Calculated properties

cubic strontium disilicide (+1.5% biaxial strain in the (001) plane) was studied in PBEsol, where its wavenumber of the lowest-lying optical phonon at the Brillouin zone centre (negative if imaginary) equals 61.32 cm⁻¹.